Computed values

BiSbSTe2 (#160) | HSE06 | theoretical VBM–CBM gap: 0.69 eV
LaOI (#129), sheet, 2 layers | optB86b-vdW | E_vac − E_CBM: 3.33 eV
PtNi (10-10) (#166), 5.5 Å film | PBE | density of states within about 0.2 eV of the Fermi energy: 1.607 states/eV per atom | electron spin polarization in an energy window around EF: -61.23 % | maximum local spin moment: 0.913 μ_B
hexagonal LuSi2 (11-20), 4.1 Å film | PBE | electron work function: 4.49 eV
ordered Ge1.5Si1.5N4 (#9) | PBEsol+D3(BJ) | theoretical largest energy gap near the Fermi level: 3.302 eV | theoretical HOMO-LUMO energy gap ΔEHL: 3.302 eV
Pb2SeSO6 (Pm) | LDA | orientationally averaged effective hole mass (harmonic average): 2.028 m_0 | mixing enthalpy with respect to P21/m PbSO3 and P21/m PbSeO3: -0.275 meV per atom
AgScP2S6 (#163) | LDA | electron effective mass: 2.74 m_0
WNbO4 (100) (#65), 6.9 Å film | PET-MAD-S 1.6 (machine-learned potential) | surface formation energy: 1.82 J/m²
NbAs (#109), Mo at the Nb position, 10% Mo | LDA | theoretical HOMO-LUMO energy gap ΔEHL: 0.000 eV
rocksalt KI | PBE | theoretical direct gap Eg,dir: 3.848 eV; vs lab value: band gap = 6.0 eV (rocksalt)
β-Sn3N4 (P63/m), (0001) surface, 5.2 Å film | PET-MAD-S 1.6 (machine-learned potential) | surface formation energy: 1.73 J/m²
NbTaLi2O6 (#146) | HSE06@PBE | theoretical VBM–CBM gap: 5.47 eV
GeBi2S2Te2 (#160), sheet, 1 layer | rev-vdW-DF2 | cleaving energy: 0.33 J/m²
rock-salt SnP (Fm-3m), Cd substituting for Sn, 1 in 16 | PBEsol | density of states within about 0.4 eV of the Fermi energy: 0.306 states/eV per atom
InSb-I (110), 11.4 Å film | LDA | ionization energy: 4.70 eV; vs lab value: ionisation energy = 4.77 eV (single crystal, (110) face, photoelectric threshold)
Al4Co (001) (#87), 7.5 Å film | LDA | electron work function: 4.27 eV
Ag4GeCS6 (#8) | PBE | Debye characteristic temperature from elastic data: 154.6 K
Ga3SbAs2 (11-20) (#156), 8.4 Å film | HSE06 | ionization energy: 5.21 eV
MgZnSe2 (P63mc), (10-10) surface, 7.2 Å film | HSE06 | theoretical direct gap Eg,dir: 2.891 eV
HfSSe (#156), neutral Cu interstitial defect, 36-atom cell, from the pure elements | PBE+rVV10L (remark: doubtful: it includes the strain energy of another functional's geometry) | formation enthalpy: 0.40 eV
ZnPd4Mn (#11) | LDA (remark: not the ground state) | density of states within about 0.4 eV of the Fermi energy: 0.442 states/eV per atom | electron spin polarization in an energy window around EF: 5.30 % | maximum local spin moment: 3.994 μ_B
D019 Co3W, Mo at the W position, 1 in 6 | PBE (remark: doubtful: the average over energy may be far from the value at the Fermi level itself, and can even change the other way) | density of states within about 0.4 eV of the Fermi energy: 0.859 states/eV per atom | electron spin polarization in an energy window around EF: -6.65 %
ordered Ta0.5Nb0.5N (11-20) (#187), 4.4 Å film | PBEsol | electron work function: 4.16 eV
TiGe2, (010) film, about 11 Å thick, with Al for the outermost Ge | PBEsol | electron work function: 4.47 eV
VZrN2 (#164), Ta at the Zr position, under -4.5% of biaxial strain in the (0001) plane (on the ordered crystal's own axes), 1 in 9 | r²SCAN | energy of substitution: 0.20 eV
Sn2Si5Ge7 (#44) | r²SCAN | theoretical largest energy gap near the Fermi level: 0.208 eV | theoretical HOMO-LUMO energy gap ΔEHL: 0.208 eV
VF2 (001) (#136), 4.9 Å film | SevenNet-l3i5 (machine-learned potential) | surface formation energy: 1.02 J/m²
WMg (#65), neutral W-site vacancy, under -1.5% of biaxial strain in the (001) plane, 36-atom cell | PBEsol | average outward relaxation of the first-neighbor shell around the defect: -0.032 Å | maximum host-atom displacement: 0.221 Å
ZrHf2Se6, sheet | PBEsol | ionization energy: 5.47 eV
Ag8SO3 (F-43m) | r²SCAN+D3(BJ)-ATM | formation energy per atom: -0.08 eV atom⁻¹
FeSb2, (010) film, about 13 Å thick | PBEsol (remark: doubtful) | electron work function: 4.69 eV
Janus SnSSe (P3m1), sheet, 1 layer | vdW-DF2 (remark: doubtful) | ionization energy: 6.45 eV